Computed values

We ran SOGGA on ScAl3N4 (Amm2, #38) (-0.8% uniaxial strain along [010]) and found that its energy relative to the unstrained cell is 0.489 meV/atom and its uniaxial stress, positive in tension is -1.664 GPa.